F atom transfer from adsorbed SiF2 to the Si-terminated NbSi2(10-12) surface, leaving SiF* by rev-vdW-DF2 (remark: this method missed its lab check) => activation barrier from the adsorbed reactant 0.44 eV, energy of the transition state relative to the gas-phase reactant -1.36 eV
the reaction Ta(CH3)2* → Ta(CH3)* + CH3* on Al-terminated Al3Ta(110) by rev-vdW-DF2 (remark: this method missed its lab check; the saddle has no imaginary mode on a rigid slab) => activation barrier from the adsorbed reactant 0.84 eV